First-principles data

According to r2SCAN with HSE06 band edges, Ba vacancy in α-BaZn2As2 (Pnma) (in the growth that favours it most) has an E_form (E_F at midgap) of 0.00 eV.

At the r2SCAN with HSE06 band edges level, P_{Si} in parawollastonite (CaSiO3) (P21/c, no. 14) (4e site at (0.23, 0.16, 0.91), most favorable growth conditions for the defect) shows an E_form (E_F at midgap) of 0.16 eV.

According to r2SCAN+rVV10 with HSE06 band edges, Te_{Sb} in SrMg2Sb2 (P-3m1, no. 164) (growth conditions giving the lowest defect formation energy) has an E_form (E_F at midgap) of 0.13 eV.

At the r2SCAN with HSE06 band edges level, V_{La} in La2Ag2O2TeSe (P4mm, no. 99) (1a site, fractional coordinates 0, 0, 0.36, growth limit where the defect forms most readily) shows an E_form (E_F at midgap) of 0.83 eV.

According to r2SCAN with HSE06 band edges, S_{Cd} in ordered Cd0.5Zn0.5S (P-4m2, no. 115) (growth conditions giving the lowest defect formation energy) (remark: further charges may be stable) has an E_form (E_F at midgap) of 1.80 eV.

At the r2SCAN+rVV10 with HSE06 band edges level, Cd_{i} in Cd3BeTe4 (P-43m, no. 215) (growth conditions giving the lowest defect formation energy) shows an E_form (E_F at midgap) of 1.92 eV.

According to r2SCAN with HSE06 band edges, Mg_{i} in MgPd2PtO6 (Cmmm, no. 65) (Δμ from equilibrium with the host's decomposition products) (remark: further charges may be stable) has an E_form (E_F at midgap) of 4.10 eV.

At the r2SCAN+rVV10 with HSE06 band edges level, Y on In's site in YSc2In3Se6 (C2/m) (site 4h at 0 0.16 0.5, in the growth that favours it most) (remark: further charges may be stable) shows an E_form (E_F at midgap) of 2.14 eV.

According to r2SCAN with HSE06 band edges, interstitial H in T2-MgAl2C2 (P-3m1) (in the growth that favours it most) has an E_form (E_F at midgap) of 1.43 eV.

At the r2SCAN with HSE06 band edges level, V_{P} in ordered GaSb0.5P0.5 (I-42d, no. 122) (growth conditions giving the lowest defect formation energy) shows an E_form (E_F at midgap) of 1.75 eV.

According to r2SCAN with HSE06 band edges, V_{Ca} in Ca3(PO4)2 (R-3m, no. 166) (Wyckoff 6c, x = 0, y = 0, z = 0.2, in the chemical potential limit that most favors the defect) (remark: further charges may be stable) has an E_form (E_F at midgap) of -2.17 eV.

At the r2SCAN with HSE06 band edges level, interstitial Na in O3-NaRhO2 (R-3m) (in the growth that favours it most) (remark: further charges may be stable) shows an E_form (E_F at midgap) of 3.52 eV.

At the r2SCAN with HSE06 band edges level, Ca on Ba's site in Ba2CaF6 (Immm) (in the growth that favours it most) (remark: further charges may be stable) shows an E_form (E_F at midgap) of 0.06 eV.

According to r2SCAN with HSE06 band edges, interstitial As in HoAsO4 (I41/amd) (in the growth that favours it most) has an E_form (E_F at midgap) of 4.05 eV.

According to r2SCAN with HSE06 band edges, Y_{i} in X2 phase Y2SiO5 (growth conditions giving the lowest defect formation energy) (remark: further charges may be stable) has an E_form (E_F at midgap) of 1.38 eV.

According to r2SCAN with HSE06 band edges, Mn on Ti's site in PbTi3O7 (P21/m) (site 2e at 0.55 0.25 0.9, in the growth that favours it most) has an E_form (E_F at midgap) of 0.11 eV.